Q: What does VASP (PBEsol) give for 4H-SiC, doped with 10^17.9 cm⁻³ Al, grown at 2000 °C with anion share 0.8?
A: The common logarithm of the number of holes per cubic centimeter is 17.38, the log10 of the compensating charge density in cm⁻³ is 14.41 and the supersaturation of the dopant is -1.65 eV.

Q: What does HSE (33% exact exchange) defect energies in mass action give for SnS doped to 10^19.6 cm⁻³ with thallium, grown at 700 °C in 10^−2.5 bar of hydrogen with the anion chemical potential a fraction 1 of the way from the anion-poor to the anion-rich limit, and subsequently annealed at 275 °C (remark: hydrogen from H2 or its compound with the anion, whichever gives it the lower chemical potential)?
A: The common logarithm of the number of holes per cubic centimeter is 19.86 and the log10 of the compensating charge density in cm⁻³ is 16.47.